crystal	system	functional	remark	result
ZnSe	K-on-Zn substitution	hybrid DFT (HSE06)	-	nearest-neighbor K-Se distance (charge state +1) 3.07 Å; K off-site displacement, q = +1 1.22 Å; nearest-neighbor K-Se distance (charge state 0) 2.85 Å; K off-site displacement, q = 0 1.04 Å
hydroxylated bixbyite Y2O3(111), with 3.1 bridging OH per nm²	band of the Mo-Cl stretch of Cl bonded to Mo (mixed with the skeletal bend at Mo bonded to Cl and three O; one mode per cell) at the reacting site after the step O-H* + MoO2Cl2 → O-MoO2Cl* + HCl, 1.9 nm² cell	rev-vdW-DF2	not checked against measurements; the product may have lower forms	per-cell infrared absorption intensity for light polarized normal to the surface 64 km/mol